DFT results

formula & space group & theory & V/N [A^3/atom] \\
\hline
TiCu2Ga & P4/mmm & r²SCAN+SOC & 13.7 \\